First-principles data

tetragonal RuIn2 (space group P4/mmm) by r²SCAN+SOC -> density of states N(E) averaged over approximately E_F ± 0.4 eV 0.449 states/eV per atom
orthorhombic Ti3WSi8 (space group C222), neutral silicon-site vacancy (V_Si) (next to 5 Si, 4 Ti and 1 W), 24-atom supercell by r2SCAN -> density of states N(E) averaged over approximately E_F ± 0.4 eV 0.354 states/eV per atom
tetragonal iron disilicide, lithium-for-iron substitution (Li_Fe), substitution level 1/8 by r2SCAN -> density of states N(E) averaged over approximately E_F ± 0.4 eV 0.311 states/eV per atom
Sn2Si5C (space group Pm), neutral C vacancy, 32-atom cell by optB88-vdW -> density of states N(E) averaged over approximately E_F ± 0.4 eV 0.200 states/eV per atom